Computed values

DFT (r2SCAN) run on Heusler ScPd2Sn in Fm-3m, (211) surface finished: WF = 3.95 eV
DFT (r2SCAN) run on C40 TiSi2 (11-20) in P6222 finished: WF = 3.80 eV; vs experiment: TiSi2 (Fddd): work function = 3.95 eV